First-principles data

Ba4Mn2PtO10 in Cmce, #64 was studied in r²SCAN+U, where its mean Bader effective charge Q_B of Ba equals 1.60 e, its mean Bader effective charge Q_B of Mn equals 1.95 e, its mean Bader effective charge Q_B of Pt equals 1.46 e and its mean Bader effective charge Q_B of O equals -1.18 e.
Within HSE06, Tl2CeSb2S6 in C2/m, #12 is found to have a theoretical direct gap E_g^dir of 1.61 eV, a bandgap calculated with spin–orbit coupling (SOC) of 1.40 eV and a theoretical E_g^dir (with SOC) of 1.46 eV.
Cs3SbO4 in Pnma, #62 was studied in r²SCAN+rVV10, where its hole effective mass along b equals 2.4 m_e, its hole mass parallel to the c-axis equals 13 m_e and its hole effective mass along [100] equals 16 m_e.
Within r²SCAN shifted to the HSE06 gap, Na2Si2S5 in Cmcm, #63 is found to have a photon energy at which the direct absorption coefficient reaches 1 μm⁻¹ of 4.77 eV, a theoretical absorption onset relative to the band gap of 0.21 eV, a photon energy at which the direct absorption coefficient reaches 10 μm⁻¹ of 5.19 eV, a direct contribution to the absorption coefficient at 589 nm of 0.00 per μm and an ideal PCE at 0.5 μm absorber thickness (direct transitions only) of 0.0 %.
Within r²SCAN, Rb2TlZn2F7 in I4/mmm is found to have a cell volume per atom of 15.6 Å3/atom.
Within r²SCAN, Mg3Au3Zn2 in Immm, #71 is found to have an E_form of -0.42 eV per atom.
Within r²SCAN+rVV10, C17H15BrO3 in P-1 is found to have an E_form of -0.13 eV per atom.
Within r²SCAN, La5NS4 in R-3m, #166 is found to have a number of 3p electrons per sulfur atom in filled states of 4.5 and a band center ε_3p − E_F of occupied S states of -4.57 eV.
Within r²SCAN, Sc5SnSi2 in I4/mcm is found to have a number of 3d electrons per scandium atom in filled states of 1.8, a band center ε_3d − E_F of occupied Sc states of -1.63 eV, a number of 5s electrons per tin atom in filled states of 1.4, a band center ε_5s − E_F of occupied Sn states of -7.89 eV, a number of 5p electrons per tin atom in filled states of 3.5 and a band center ε_5p − E_F of occupied Sn states of -2.43 eV.
Within r²SCAN, Y2FeNiSi4 in Amm2 is found to have a nearest-neighbour bond length d(Ni–Si) of 2.23 Å, a nearest-neighbour bond length d(Fe–Si) of 2.28 Å and a nearest-neighbour bond length d(Y–Si) of 3.01 Å.
Hf4Zn3In in Pmmm, #47 was studied in r²SCAN, where its free-carrier plasma energy without interband screening equals 3.73 eV, its lowest of the three principal unscreened plasma energies equals 3.18 eV, its lowest plasmon energy ħω_pl equals 14.69 eV, its −Re(ε)/Im(ε) at a wavelength of 633 nm equals 0.01, its total solar absorptance of an opaque surface equals 43 % and its light transmittance τ_v of a 10 nm layer equals 28 %.
La2Zn5Al3 in Ibam, #72 was studied in r²SCAN, where its mean Bader effective charge Q_B of La equals 1.43 e, its mean Bader effective charge Q_B of Zn equals -0.91 e and its mean Bader effective charge Q_B of Al equals 0.56 e.
Within r²SCAN+rVV10, C8H24N2O4S in P42/nmc, #137 is found to have an effective hole mass parallel to the ab plane of 49 m_e and a hole mass parallel to the c-axis of 25 m_e.
C11H15LaO10 in P-1, #2 was studied in r²SCAN+rVV10, where its number of 5d electrons per lanthanum atom in filled states equals 1.1, its normalized first moment of the occupied La 5d projected density of states about the VBM equals -4.54 eV, its number of 4f electrons per lanthanum atom in filled states equals 0.2, its normalized first moment of the occupied La 4f projected density of states about the VBM equals -3.28 eV, its number of 1s electrons per hydrogen atom in filled states equals 0.5 and its normalized first moment of the occupied H 1s projected density of states about the VBM equals -6.03 eV.
Within r²SCAN, Ba3Pt3Zn in C2/m, #12 is found to have a density of states at the Fermi level of 0.36 per eV per atom.
Hf2WZn in P4/mmm, #123 was studied in r²SCAN, where its cell volume per atom equals 18.3 Å3/atom.
Within r²SCAN, BiNbO4 in C2, #5 is found to have a DOS effective mass m_d* of the conduction band of 2.5 m_e, an effective density of states at the conduction band edge at 300 K of 1e+20 cm⁻³, a spacing of the two lowest CBs of 0.14 eV, a hole effective mass m_h* of 1.3 m_e, a hole DOS effective mass of 1.5 m_e and a N_v at 300 K of 4.5e+19 cm⁻³.
Within r²SCAN+rVV10, Tl3CaPu2S6 in C2/m, #12 is found to have an abs(m_spin) on Pu (SOC) of 4.17 μ_B.
Within r²SCAN, RaTeO3 in P21/m, #11 is found to have a hole band mass in a direction inclined at 3° to [100] of 0.84 m_e, a m_h* (3° from c*) of 3.6 m_e and a hole effective mass along b of 5.9 m_e.
Ti8ZnBi2 in C2/m, #12 was studied in r²SCAN, where its density of states at the Fermi level equals 0.52 per eV per atom.
Within r²SCAN, Zr2TaC3 in I4/mmm is found to have an absolute value of the nuclear quadrupole coupling constant of tantalum of 1609 MHz and a highest pure quadrupole resonance frequency of tantalum of 345 MHz.
Within r²SCAN + SOC, RbCuH2F8 in C2/m, #12 is found to have a SOC-corrected r2SCAN band gap of 1.13 eV.
RbAc(SO4)2 in P-1, #2 was studied in r²SCAN, where its m_e* at 10° from [11−1] equals 0.48 m_e, its m_e* at 13° from [1−10] equals 0.52 m_e and its m_e* at 14° from [101] equals 0.53 m_e.
Rh3Sb2Te2 in P21/c, #14 was studied in r²SCAN, where its nearest-neighbour bond length d(Rh–Sb) equals 2.54 Å and its nearest-neighbour bond length d(Rh–Te) equals 2.68 Å.
Pr4B4O11F2 in C2/c was studied in r²SCAN, where its elastic constant C11 equals 254 GPa, its elastic constant C12 equals 92.9 GPa, its elastic constant C13 equals 83.4 GPa, its elastic constant C22 equals 252 GPa, its elastic constant C23 equals 116 GPa and its elastic constant C33 equals 253 GPa.
NiRh3B2 in C2/m, #12 was studied in r²SCAN, where its nearest-neighbour bond length d(Ni–B) equals 2.06 Å and its nearest-neighbour bond length d(Rh–B) equals 2.11 Å.
La4Ni3Sn8 in Pmm2, #25 was studied in r²SCAN, where its E_form equals -0.70 eV per atom.
Within r²SCAN, Ti3Au4Sn4 in I-42m, #121 is found to have a mean Bader effective charge Q_B of Ti of 1.51 e, a mean Bader effective charge Q_B of Au of -1.50 e and a mean Bader effective charge Q_B of Sn of 0.37 e.
Ba2MnS4 in Pnma was studied in r²SCAN+rVV10, where its mean Bader effective charge Q_B of Ba equals 1.51 e, its mean Bader effective charge Q_B of Mn equals 1.18 e and its mean Bader effective charge Q_B of S equals -1.05 e.
Cs2KNa2ReO6 in C2/m, #12 was studied in r²SCAN, where its electric field gradient (EFG) V_zz at rhenium nuclei equals 3.96 ×10²¹ V/m², its asymmetry parameter η of the Re EFG tensor equals 0.54, its absolute value of the nuclear quadrupole coupling constant of rhenium equals 186 MHz and its highest pure quadrupole resonance frequency of rhenium equals 53.1 MHz.
Within r²SCAN+rVV10 shifted to the HSE06 gap, RbTl2UCl8 in P2/m is found to have a theoretical absorption onset relative to the band gap of 0.04 eV, a photon energy at which the direct absorption coefficient reaches 10 μm⁻¹ of 3.82 eV, a direct contribution to the absorption coefficient at 589 nm of 5.5 per μm and an ideal PCE at 0.5 μm absorber thickness (direct transitions only) of 22.0 %.
Within r²SCAN+rVV10 shifted to the HSE06 gap, K2GeI2Cl2 in I4/mmm is found to have a theoretical absorption onset relative to the band gap of 0.00 eV, a photon energy at which the direct absorption coefficient reaches 10 μm⁻¹ of 2.78 eV, a direct contribution to the absorption coefficient at 589 nm of 8.6 per μm and an ideal PCE at 0.5 μm absorber thickness (direct transitions only) of 23.1 %.